With r2SCAN+rVV10, we obtain for a t-Hf0.5Zr0.5O2 (110) slab in vacuum (P42/nmc, 6 cation layers) (Miller indices for a 3.6 × 3.6 × 5.2 Å cell, alternating Hf and Zr planes, 1 × (3 O → 2 N) per face per 26 Å² cell) (remark: not checked against measurements; it may have no barrier to the lower form; only metastable) a ⟨M–O⟩ bond length of 3-coordinated O at the lower-vacuum-level termination of 2.13 Å and an avg. O Bader charge (bound to 3 cations, lower-E_vac face) of -1.35 e. Calculations on a free-standing (110) film of 8 cation layers cut from cubic (fluorite, Fm-3m) CeO2 (with 1 × (3 O replaced by 2 N) on each face per 42 Å² cell) with r2SCAN+rVV10 (remark: not checked against measurements) yield an avg. bond length of surface O (CN = 3) of 2.30 Å and an average Bader charge of surface O_3c of -1.20 e. Calculations on an isolated (100)-oriented ZnO film with 6 cation layers, taken from the body-centred tetragonal P42/mnm structure (Miller indices referred to a 5.5 × 5.5 × 3.3 Å cell, 2×1 surface cell, 4 H2O adsorbed per 36 Å² cell on each surface) with r2SCAN+rVV10 (remark: not checked against measurements) yield an avg. bond length of surface O (CN = 3) of 1.92 Å, an average Bader charge of surface O_3c of -1.27 e, an avg. bond length of surface O (CN = 4) of 1.98 Å, an average Bader charge of surface O_4c of -1.27 e, a mean cation–OH bond distance for 1-fold coordinated OH at the surface of 1.94 Å and a mean net Bader charge of OH attached to 1 cation at the surface of -0.67 e. With r2SCAN+rVV10, we obtain for a freestanding (001)-oriented HfO2 thin film 2 cation layers thick, cut from the ferroelectric orthorhombic Pca2_1 phase (bulk P along [001], H2O surface density of 2 per 26 Å² on each of the two faces) (remark: not checked against measurements; it may have no barrier to the lower form; only metastable) an avg. O bond length (O CN = 3, negative polar face) of 2.09 Å, an avg. O Bader charge (bound to 3 cations, negative polar face) of -1.29 e, a mean length of the bonds from OH to its 2 coordinating metal ions at the negative polar termination of 2.21 Å and a mean q_Bader of OH bound to 2 cations (P− surface) of -0.68 e.